According to r²SCAN+rVV10, a free-standing (101) film of 6 cation layers cut from tetragonal (P42/nmc) ZrO2 (indexed on a 3.6 × 3.6 × 5.2 Å cell, bare, doped with 1 Be for Zr and 1 O vacancy per 45 Å² cell, dopants in the middle layers) (remark: not checked against measurements; the doped film is only metastable) has an effective coordination number averaged over Be sites of 4.0, an avg. bond length (Be) of 1.692 angstrom, an average q_Bader(Be) of 1.74 e, a smallest separation between beryllium and a vacant oxygen site of 2.86 angstrom and a mean per-bond change in bond vector at large distances from the dopants of 0.14 angstrom.